First-principles data

PBE+D3(BJ) run on CaCdBr4 (P2/m) finished: shortest distance from Ca to its first shell of neighbours = 2.878 Å, longest distance from Ca to its first shell of neighbours = 2.892 Å
DFT (PBEsol) run on CaCoSi2O6 pyroxene finished: shortest distance from Ca to its first shell of neighbours = 2.318 Å, longest distance from Ca to its first shell of neighbours = 2.661 Å